Simulation summary

* cubic Mg₆Si₂N (Fm-3m): DFT-PBEsol (remark: without LO-TO splitting) highest optical phonon frequency at Γ 534 cm^-1
* Rb2CaCl2I2 (I4/mmm): PET-MAD-S 1.6 (machine-learned potential) (remark: without LO-TO splitting) highest optical phonon frequency at Γ 281 cm^-1
* tetragonal ScPtPdZn (I-4m2): PET-OMAD-S (machine-learned potential) (remark: without LO-TO splitting) highest optical phonon frequency at Γ 259 cm^-1
* CsClF (I4/mmm): DFT-PBEsol (remark: without LO-TO splitting) highest optical phonon frequency at Γ 410 cm^-1
* hexagonal Ca₂Cu₂AsSb (P-6m2): DFT-PBEsol (remark: without LO-TO splitting) highest optical phonon frequency at Γ 243 cm^-1
* orthorhombic TaCo₆Al₅ (Cmmm): MACE-MPA-0 (machine-learned potential) (remark: without LO-TO splitting) highest optical phonon frequency at Γ 358 cm^-1
* rhombohedral Y₂GeCl₂ (R-3m): SevenNet-0+D3(BJ) (machine-learned potential) (remark: without LO-TO splitting) highest optical phonon frequency at Γ 208 cm^-1
* tetragonal CaMgGa₂Al (I-4m2): DFT-PBEsol (remark: without LO-TO splitting) highest optical phonon frequency at Γ 289 cm^-1
* tetragonal InAlBi₂ (I-42d): PET-OMAD-S (machine-learned potential) (remark: without LO-TO splitting) highest optical phonon frequency at Γ 272 cm^-1
* Ti3CN2 (P4/nmm): MACE-MPA-0 (machine-learned potential) (remark: without LO-TO splitting) highest optical phonon frequency at Γ 642 cm^-1
* monoclinic Zr₃Zn₄In₂ (C2/m): PET-OMat-S (machine-learned potential) (remark: without LO-TO splitting) highest optical phonon frequency at Γ 222 cm^-1
* SrCoNi2 (R-3m): MACE-MPA-0 (machine-learned potential) (remark: without LO-TO splitting) highest optical phonon frequency at Γ 241 cm^-1